Simulation summary

We ran harmonic transition-state theory on optB88-vdW//rev-vdW-DF2 on the loss of one H atom from adsorbed CH3OH to the Ir(111) surface, leaving CH2OH* and H*, at a PF3 precoverage of 2.9 per nm² (1.03 nm² surface supercell) (remark: the same calculation in rev-vdW-DF2 missed its lab check on clean surfaces' barriers) and found that its base-10 logarithm of the forward reaction rate constant in s⁻¹ at 200 °C is 5.4, its base-10 logarithm of the forward reaction rate constant in s⁻¹ at 300 °C is 6.7, its base-10 logarithm of the forward reaction rate constant in s⁻¹ at 400 °C is 7.7 and its log10 kb (s⁻¹ per site, unit coverages) at 300 °C is 5.4.
We ran hybrid DFT (HSE06) on W replacing Hf near the interface of an amorphous HfO2 layer on amorphous SiO2 (d = 0.3 Å from interface 2 into a-HfO2, local coordination 7 × O) (remark: one site in one model; a metastable level; includes a wider rearrangement of the stack; not converged with the cell's size; this method missed its lab check) and found that its 0/-2 CTL referenced to the VBM of amorphous HfO2 is 4.14 eV.
We ran RPBE on N diffusion along the Σ5 (210)[001] symmetric tilt grain boundary in fcc Au (remark: the same calculation in r2SCAN missed its lab check) and found that its energy of the segregated solute minus that at its most stable site in bulk Au is -0.52 eV.
When the reaction SiH2Cl2* → SiHCl2* + H* on Si-terminated CoSi2(111) precovered with 3.4 acac per nm² (1.49 nm² cell, acac: acetylacetonate) is calculated with harmonic transition-state theory on rev-vdW-DF2 (remark: this method missed its lab check on clean surfaces' barriers; the layer has a lower arrangement that the search missed; the surface itself rearranges; counts from the reactant's rearranged layer; the top may be too high, as its layer is in a higher form than the reactant's), the log10 of the reactive sticking coefficient at 300 °C, neglecting site blocking by the layer is -9.9.